Computed values

the reaction HCOOH* → CHOH* + O* on Ru(0001) precovered with 1.9 (EtCp) per nm² (1.59 nm² cell) was studied in RPBE//rev-vdW-DF2 (remark: not checked against measurements; an adsorbed state may be short-lived), where its reaction energy (each species adsorbed separately) equals 0.29 eV.
Within r2SCAN+rVV10//rev-vdW-DF2, cyclo[C(CH2CH3)(O)CHCHCHCH]* → EtCp* + O* on Mo(110) (remark: not checked against measurements) is found to have a reaction energy (each species adsorbed separately) of -1.63 eV.